Within r²SCAN, a pair made of gallium incorporated on the hafnium sublattice and silicon incorporated on the hafnium sublattice (Ga_Hf–Si_Hf) in monoclinic HfZrO4 (hafnium zirconate) (Pc) (long-range-ordered alloy) is found to have an E(0/1-) - E_VBM of 0.47 eV.
Within r2SCAN+rVV10 with HSE06 band edges, an yttrium vacancy (V_Y) in monoclinic Y4GeTe4 (C2/m) (4i position, fractional coordinates 0.41, 0, 0.09) (remark: further charges may be stable) is found to have an E(1+/2-) - E_VBM of 0.13 eV and an E_CBM - E(1+/2-) of 0.04 eV.
O on Se's site in α-GeSe (Pnma) was studied in r2SCAN+rVV10 with HSE06 band edges, where its E(0/2-) - E_VBM equals 1.23 eV and its E_CBM - E(0/2-) equals 0.12 eV.
The gold self-interstitial (Au_i) in cubic Y3Au3Bi4 (I-43d) was studied in r2SCAN+rVV10 with HSE06 band edges, where its E(1+/0) - E_VBM equals 0.74 eV and its E_CBM - E(1+/0) equals 0.00 eV.
A sulfur vacancy (V_S) in monoclinic AgAlSeS (Cc) was studied in DD-RSH-CAM, where its E(2+/0) - E_VBM equals 1.32 eV, its E_CBM - E(2+/0) equals 2.01 eV, its E(0/1-) - E_VBM equals 2.74 eV, its E_CBM - E(0/1-) equals 0.58 eV, its E(1-/2-) - E_VBM equals 3.24 eV and its E_CBM - E(1-/2-) equals 0.08 eV.
Lithium incorporated on the magnesium sublattice (Li_Mg) in monoclinic BaSrMgSi2O7 (P2_1) was studied in r2SCAN with HSE06 band edges (remark: further charges may be stable), where its E(0/1-) - E_VBM equals 1.90 eV and its E_CBM - E(0/1-) equals 4.40 eV.
An arsenic vacancy (V_As) in orthorhombic Ga5As3S3 (Pmm2) (on the 1c site with fractional coordinates (0.5, 0, 0.26)) was studied in r2SCAN with HSE06 band edges (remark: further charges may be stable), where its E(1+/1-) - E_VBM equals 0.66 eV, its E_CBM - E(1+/1-) equals 1.05 eV, its E(1-/3-) - E_VBM equals 1.28 eV and its E_CBM - E(1-/3-) equals 0.43 eV.
Dysprosium incorporated on the calcium sublattice (Dy_Ca) in monoclinic CaCdSn2Se4 (P2/m) was studied in HSE06 (remark: 4f levels left out), where its E(1+/0) - E_VBM equals 0.27 eV and its E_CBM - E(1+/0) equals 0.00 eV.